First-principles data

HSE06 on r2SCAN+rVV10 geometries run on a free-standing (112) film of 6 cation layers cut from tetragonal (P42/nmc) ZrO2, indexed on a 3.6 × 3.6 × 5.2 Å cell, bare, held to its symmetry (remark: this method missed its lab check; keeps its phase only while its symmetry is held; the k-mesh can miss a band edge) finished: IE from the bulk valence band edge (two-face mean) = 6.95 eV